* the aqueous cleavage of the Si-N bond of Si(CH3)2(NH2)-NHSiH3 (a cluster model of SiCN) by OH⁻ with N(CH3)4⁺, 3 further explicit waters, etchant at 1 mol/L, its parts already together, associative path: ωB97M-V/C-PCM//B3LYP-D4 (remark: this method missed its lab check; ωB97M-V's Si-N barriers are far below those from measured etch rates) free energy of activation ΔG_act (25 °C, max. rise from reactants or any prior minimum) 85.5 kJ/mol, lg(k/s⁻¹) per bond from Eyring theory at 25 °C and c(preassociated etchant) = 1 mol/L -2.2
* aqueous-phase hydrolytic Si–Br bond scission facilitated by HF in the Si(SiH3)3–Br cluster representing a halogen-etched Si surface, with 3 extra explicit water molecules and 1 M etchant, via an associative route: ωB97M-V/SMD//B3LYP-D4 (remark: this method missed its lab check; another of the molecules may react from a side branch more easily; rough, as its top isn't a saddle) free energy of activation ΔG_act (25 °C, max. rise from reactants or any prior minimum) 34.0 kJ/mol, log10 of the Eyring rate constant per bond (s⁻¹) at 25 °C and 1 M etchant 6.8, log k2 (Eyring, per bond, k2 in M⁻¹ s⁻¹, 25 °C, infinite dilution) 6.8
* aqueous cleavage of the Ti-N bond of Ti(OH)3-NHTi(OH)3 (a cluster model of the oxidised surface of a nitride of Ti) by acetic acid, explicit solvation by 3 further H2O, 1 mol dm⁻³ etchant, mechanism in which the metal first coordinates the new ligand: ωB97M-V/SMD//B3LYP-D4 (remark: this method missed its lab check; the metal has fewer neighbors than in many solids, so may react far more easily than its film; the metal may hold too few waters; ωB97M-V's barriers on metals are below measured ones; forms with a further bridge, which can be much lower, were left out) free energy of activation ΔG_act (25 °C, max. rise from reactants or any prior minimum) 25.6 kJ/mol, log10 of the Eyring rate constant per bond (s⁻¹) at 25 °C and 1 M etchant 8.3
* aqueous-phase Si–C bond cleavage by H2O in a SiF3-CH3 cluster model of low-k organosilicate glass, 1 extra explicit H2O, pure water, associative mechanism: LC-ωPBE-D3(BJ)/SMD//B3LYP-D4 (remark: this method missed its lab check) free energy of activation ΔG_act (25 °C, max. rise from reactants or any prior minimum) 160.8 kJ/mol, log10(k_Eyring/s⁻¹) per bond at 25 °C in pure water -15.4
* cleavage of the Si–O bond by HF in water for the Si(OH)2F-OSi(OH)3 cluster model of SiO2, no explicit water beyond the model, etchant concentration 1 mol·L⁻¹, associative mechanism: ωB97M-V/SMD//B3LYP-D4 (remark: this method missed its lab check) free energy of activation ΔG_act (25 °C, max. rise from reactants or any prior minimum) 95.1 kJ/mol, log10 of the Eyring rate constant per bond (s⁻¹) at 25 °C and 1 M etchant -3.9, log k2 (Eyring, per bond, k2 in M⁻¹ s⁻¹, 25 °C, infinite dilution) -3.9
* Si-C scission of Si(OH)3-C2H5 by HF2⁻ in water, modelling a low-k film before or after plasma exposure, dissociative (D) path, alternative to the lowest located, +3 explicit H2O, 1 M etchant: DLPNO-CCSD(T)/CBS//B3LYP-D4 plus ωB97M-V/SMD solvation (remark: this method missed its lab check; rough, as a constrained structure stands in for a saddle) free energy of activation ΔG_act (25 °C, max. rise from reactants or any prior minimum) 199.7 kJ/mol
* aqueous oxidation of the Si-Sb bond of SiH2(OH)-SbH2 (a cluster model of antimony-doped silicon) by H2SO5, one-step oxidation by 1 molar preassociated etchant with 3 added explicit waters: r²SCAN-D4/SMD//B3LYP-D4 (remark: this method missed its lab check; a lower path may exist) free energy of activation ΔG_act (25 °C, max. rise from reactants or any prior minimum) 53.3 kJ/mol, lg(k/s⁻¹) per bond from Eyring theory at 25 °C and c(preassociated etchant) = 1 mol/L 3.5
* Si-H bond oxidation by H2O2 in aqueous solution (Si cluster model SiH(SiH3)F-H), reactants plus 3 explicit H2O, etchant conc. 1 M, multistep oxidative route: r²SCAN-D4/SMD//B3LYP-D4 (remark: this method missed its lab check) free energy of activation ΔG_act (25 °C, max. rise from reactants or any prior minimum) 51.3 kJ/mol, log10 of the Eyring rate constant per bond (s⁻¹) at 25 °C and 1 M etchant 3.8
* neutral hydrolysis in water of the Si–C linkage in SiF3–CH2OH (cluster model of a low-k film as made or after plasma exposure), in neat water with 3 additional explicit waters, associative route: DLPNO-CCSD(T)/CBS//B3LYP-D4 plus ωB97M-V/SMD solvation (remark: this method missed its lab check) free energy of activation ΔG_act (25 °C, max. rise from reactants or any prior minimum) 146.2 kJ/mol, log10(k_Eyring/s⁻¹) per bond at 25 °C in pure water -12.8
* aqueous etching reaction in which HF acts with H3PO4 to split the Si–N bond of Si(NHSiH3)(OH)2-NHSiH3 (a model cluster for Si3N4), 3 additional explicit water molecules, 1 M preassociated etchant, alternative associative pathway, not the lowest path found: PBE0-D3(BJ)/SMD//B3LYP-D4 (remark: this method missed its lab check; ωB97M-V's Si-N barriers are far below those from measured etch rates) free energy of activation ΔG_act (25 °C, max. rise from reactants or any prior minimum) 43.3 kJ/mol
* Sc–O bond cleavage by HCl in the scandium silicate cluster model Sc(OH)2(H2O)-OSi(OH)3 in aqueous solution, with 3 extra waters treated explicitly, 1 mol L⁻¹ preassembled etchant, metal first coordinates the incoming group: ωB97M-V/C-PCM//B3LYP-D4 (remark: this method missed its lab check; the metal has fewer neighbors than in many solids, so may react far more easily than its film; the metal may hold too few waters; ωB97M-V's barriers on metals are below measured ones; forms with a further bridge, which can be much lower, were left out) free energy of activation ΔG_act (25 °C, max. rise from reactants or any prior minimum) 61.6 kJ/mol, lg(k/s⁻¹) per bond from Eyring theory at 25 °C and c(preassociated etchant) = 1 mol/L 2.0
* aqueous cleavage of the Si-Si bond of Si(OH)F-Si on an edge of a ten-atom cage cut from silicon and capped with H, as on a (100) face (a cluster model of silicon) by acid hydrolysis with H3O⁺, with 3 extra explicit water molecules and 1 M etchant, via an associative route: r²SCAN-D4/SMD//B3LYP-D4 (remark: this method missed its lab check; probably too high, as the hydronium must stay beside the bond) free energy of activation ΔG_act (25 °C, max. rise from reactants or any prior minimum) 117.1 kJ/mol, log10 of the Eyring rate constant per bond (s⁻¹) at 25 °C and 1 M etchant -7.7
* aqueous cleavage of the Si-O bond of Si-OH at a corner of the cube Si8O12, whose other corners bear H (a cluster model of SiO2) by H3PO4, with 3 extra explicit water molecules and 1 M etchant, via an associative route: ωB97M-V/C-PCM//B3LYP-D4 (remark: this method missed its lab check; a structure keeps a stray imaginary mode; the vibrations don't confirm a saddle) free energy of activation ΔG_act (25 °C, max. rise from reactants or any prior minimum) 84.3 kJ/mol, log10 of the Eyring rate constant per bond (s⁻¹) at 25 °C and 1 M etchant -2.0
* aqueous cleavage of the Si-N bond of the silicon oxynitride cluster model Si(OSiH3)2(NH2)-NHSiH3 by two HF, microsolvated by 3 additional H2O, c(preassociated etchant) = 1 mol/L, associative path: PBE0-D3(BJ)/SMD//B3LYP-D4 (remark: this method missed its lab check; probably overstates the barrier, as another protonated group would leave first; rough, as its top isn't a saddle; ωB97M-V's Si-N barriers are far below those from measured etch rates) free energy of activation ΔG_act (25 °C, max. rise from reactants or any prior minimum) 22.8 kJ/mol, lg(k/s⁻¹) per bond from Eyring theory at 25 °C and c(preassociated etchant) = 1 mol/L 8.8
* OH⁻-mediated Si–Si scission of Si(OH)3-Si(SiH3)2GeH3 (a cluster representing SiGe) in aqueous medium, with 3 extra explicit water molecules and 1 M etchant, via an associative route: ωB97M-V/SMD//B3LYP-D4 (remark: this method missed its lab check) free energy of activation ΔG_act (25 °C, max. rise from reactants or any prior minimum) 54.7 kJ/mol, log10 of the Eyring rate constant per bond (s⁻¹) at 25 °C and 1 M etchant 3.2, log k2 (Eyring, per bond, k2 in M⁻¹ s⁻¹, 25 °C, infinite dilution) 7.0
* Si–Si cleavage step in silicon wet etching by aqueous OH⁻ with N(CH3)4⁺ (cluster model SiH(SiH3)F-SiH3), microsolvated by 3 additional H2O, c(preassociated etchant) = 1 mol/L, associative path: ωB97M-V/SMD//B3LYP-D4 (remark: this method missed its lab check) free energy of activation ΔG_act (25 °C, max. rise from reactants or any prior minimum) 30.7 kJ/mol, lg(k/s⁻¹) per bond from Eyring theory at 25 °C and c(preassociated etchant) = 1 mol/L 7.4
* aqueous Ti(OH)3-OTi(OH)3 + OH⁻ reaction (Ti–O cleavage, TiO2 cluster model), extra explicit H2O: 4, etchant: 1 mol/L, reaction type: hydrolysis: ωB97M-V/SMD//B3LYP-D4 (remark: this method missed its lab check; the metal has fewer neighbors than in many solids, so may react far more easily than its film; the metal may hold too few waters; ωB97M-V's barriers on metals are below measured ones; forms with a further bridge, which can be much lower, were left out) free energy of activation ΔG_act (25 °C, max. rise from reactants or any prior minimum) 37.7 kJ/mol, log10 of the Eyring rate constant per bond (s⁻¹) at 25 °C and 1 M etchant 6.2
* aqueous oxidation of the Ge-Si bond of GeH2-Si on an edge of a ten-atom cage cut from silicon and capped with H, as on a (100) face, with Si elsewhere (a cluster model of SiGe) by H2O2, reactants plus 3 explicit H2O, etchant conc. 1 M, multistep oxidative route: ωB97M-V/SMD//B3LYP-D4 (remark: this method missed its lab check; ωB97M-V's barriers for Ge and SiGe are far above those from measured etch rates) free energy of activation ΔG_act (25 °C, max. rise from reactants or any prior minimum) 132.6 kJ/mol, log10 of the Eyring rate constant per bond (s⁻¹) at 25 °C and 1 M etchant -10.4, log k2 (Eyring, per bond, k2 in M⁻¹ s⁻¹, 25 °C, infinite dilution) -10.4
* aqueous cleavage of the Ge-O bond of GeH(GeH3)2-OH (a cluster model of germanium) by water, in neat water with 3 additional explicit waters, associative route: r²SCAN-D4/SMD//B3LYP-D4 (remark: this method missed its lab check) free energy of activation ΔG_act (25 °C, max. rise from reactants or any prior minimum) 91.5 kJ/mol, log10(k_Eyring/s⁻¹) per bond at 25 °C in pure water -3.2
* cleavage of the Sc–O bond by H3PO4 in water for the ScCl2(H2O)-OSc(OH)2(H2O) cluster model of Sc2O3, explicit solvation by 3 further H2O, 1 mol dm⁻³ etchant, mechanism in which the metal first coordinates the new ligand: ωB97M-V/SMD//B3LYP-D4 (remark: this method missed its lab check; the metal has fewer neighbors than in many solids, so may react far more easily than its film; the metal may hold too few waters; ωB97M-V's barriers on metals are below measured ones; forms with a further bridge, which can be much lower, were left out) free energy of activation ΔG_act (25 °C, max. rise from reactants or any prior minimum) 46.3 kJ/mol, log10 of the Eyring rate constant per bond (s⁻¹) at 25 °C and 1 M etchant 4.7
* aqueous Cd(OH)(H2O)2-SH + OH⁻ reaction (Cd–S cleavage, CdS cluster model), extra explicit H2O: 3, etchant: 1 mol/L, reaction type: hydrolysis: r²SCAN-D4/SMD//B3LYP-D4 (remark: this method missed its lab check; the metal has fewer neighbors than in many solids, so may react far more easily than its film; the metal may hold too few waters; ωB97M-V's barriers on metals are below measured ones) free energy of activation ΔG_act (25 °C, max. rise from reactants or any prior minimum) 61.6 kJ/mol, log10 of the Eyring rate constant per bond (s⁻¹) at 25 °C and 1 M etchant 2.0
* the aqueous cleavage of the Si-O bond of Si(SiH3)3-OH (a cluster model of silicon) by water, 3 further explicit waters, in pure water, an alternative to the lowest path found, associative path: r²SCAN-D4/SMD//B3LYP-D4 (remark: this method missed its lab check) free energy of activation ΔG_act (25 °C, max. rise from reactants or any prior minimum) 97.2 kJ/mol
* aqueous cleavage of the Si-O bond of Si(OH)2-O in the ring Si(OH)2O(SiH2O)2 (a cluster model of strained SiO2) by HF2⁻ with NH4⁺, microsolvated by 3 additional H2O, c(preassociated etchant) = 1 mol/L, associative path: ωB97M-V/SMD//B3LYP-D4 (remark: this method missed its lab check) free energy of activation ΔG_act (25 °C, max. rise from reactants or any prior minimum) 54.8 kJ/mol, lg(k/s⁻¹) per bond from Eyring theory at 25 °C and c(preassociated etchant) = 1 mol/L 3.2
* oxidation of the Ge–Si bond in the SiGe cluster model Ge(GeH3)(SiH3)(OH)-SiH3 by HO2⁻ in water, 3 addl. explicit H2O, 1 M etchant, alt. path (not lowest found), stepwise oxidation: r²SCAN-D4/SMD//B3LYP-D4 (remark: this method missed its lab check; ωB97M-V's barriers for Ge and SiGe are far above those from measured etch rates) free energy of activation ΔG_act (25 °C, max. rise from reactants or any prior minimum) 20.5 kJ/mol